DFT results

compound & space group & case & method & remark & result \\
\hline
C$_{14}$H$_{26}$NiO$_6$ & P-1 & - & PBEsol+SOC & - & highest spin moment of any atom 1.553 Bohr magnetons; maximum on-site orbital magnetic moment (absolute value) 0.124 Bohr magnetons \\
SrCu$_3$Ge$_4$O$_{12}$ & Im-3 & +2% biaxial strain in the (001) plane, other dimensions held & PBEsol & - & highest spin moment of any atom 0.606 Bohr magnetons; strain energy 11.10 meV per atom; mean biaxial stress (tension positive) 9.429 GPa \\
GdAuOS & Cmme & - & r2SCAN & - & highest spin moment of any atom 6.754 Bohr magnetons \\
hexagonal U$_3$O$_8$ & - & started as Amm2 & optB86b-vdW+U & - & highest spin moment of any atom 0.764 Bohr magnetons \\
AgNiI$_4$ & C2 & - & LDA & - & highest spin moment of any atom 1.055 Bohr magnetons \\
TlAgMnSnI$_6$ & R3 & - & LAK & - & highest spin moment of any atom 4.478 Bohr magnetons \\
EuHCl & P4/nmm & +1% uniaxial strain along [110], other dimensions held & PBEsol & - & highest spin moment of any atom 6.637 Bohr magnetons; strain energy 0.395 meV per atom; σ (uniaxial, tension positive) 0.978 GPa \\
PtNiPb$_2$O$_6$ & R3 & - & HSE06 & - & highest spin moment of any atom 1.719 Bohr magnetons \\
Ca$_2$MnO$_3$ & Immm & - & HSE06 & - & highest spin moment of any atom 4.557 Bohr magnetons \\
ordered CrSeCl$_{0.5}$I$_{0.5}$ & Pmm2 & +2% biaxial strain in the (001) plane & r2SCAN & - & highest spin moment of any atom 3.182 Bohr magnetons \\
EuAuBi & P63/mmc & on the lattice of EuCuBi & PBEsol & - & highest spin moment of any atom 6.586 Bohr magnetons \\
Pd$_9$NiAg$_2$ & P4/mmm & - & WC & doubtful: the k-mesh, or the interpolation on it, may be too coarse & highest spin moment of any atom 0.821 Bohr magnetons \\